With r2SCAN meta-GGA, we obtain for AgCuZnSnTe4 [I-4, no. 82] a modulus of rigidity (G) of 20 GPa and a Young modulus of 52 GPa.
With r2SCAN meta-GGA, we obtain for Hf3ZrO8 [P-4m2, no. 115] a modulus of rigidity (G) of 46 GPa and a Young modulus of 129 GPa.
Calculations on Nb2Fe3Ga [P63/mmc, no. 194] with r2SCAN meta-GGA yield a modulus of rigidity (G) of 87 GPa and a Young modulus of 221 GPa.
With DFT (PBEsol), we obtain for Cu2CdGeTe4 [I-42m] a modulus of rigidity (G) of 21 GPa and a Young modulus of 57 GPa.
With r2SCAN meta-GGA, we obtain for CoNiSi3 [P63mc, no. 186] a modulus of rigidity (G) of 74 GPa and a Young modulus of 196 GPa.
With r2SCAN meta-GGA, we obtain for Mg15PdHf8O32 [P1, no. 1] a modulus of rigidity (G) of 64 GPa and a Young modulus of 166 GPa.
Calculations on stannite-type copper magnesium tin sulfide with r2SCAN meta-GGA yield a modulus of rigidity (G) of 26 GPa and a Young modulus of 71 GPa.
Calculations on ZrMoO5 [C2/c, no. 15] with r2SCAN meta-GGA yield a modulus of rigidity (G) of 29 GPa and a Young modulus of 69 GPa.
Calculations on CdGeI4 [C2/m, no. 12] with r²SCAN+rVV10 yield a modulus of rigidity (G) of 9 GPa and a Young modulus of 24 GPa.
Calculations on LaCO [C2/m, no. 12] with r2SCAN meta-GGA yield a modulus of rigidity (G) of 27 GPa and a Young modulus of 73 GPa.
With r2SCAN meta-GGA, we obtain for MgTaPt6 [Fm-3m, no. 225] a modulus of rigidity (G) of 110 GPa and a Young modulus of 288 GPa.
With r2SCAN meta-GGA, we obtain for Mn9Co8Al18Ge [C2/m, no. 12] a modulus of rigidity (G) of 76 GPa and a Young modulus of 185 GPa.
With r2SCAN meta-GGA, we obtain for trinickel phosphide (Ni3P) [I-4, no. 82] a modulus of rigidity (G) of 63 GPa and a Young modulus of 173 GPa.
With r2SCAN meta-GGA, we obtain for sodium erbium tetrafluoride (NaErF4) [I41/amd, no. 141] a modulus of rigidity (G) of 39 GPa and a Young modulus of 102 GPa.
Calculations on TiTaSbO6 [P-1, no. 2] with r²SCAN+U yield a modulus of rigidity (G) of 69 GPa and a Young modulus of 174 GPa.
With r2SCAN meta-GGA, we obtain for BaMg3In9 [C2/m, no. 12] a modulus of rigidity (G) of 10 GPa and a Young modulus of 27 GPa.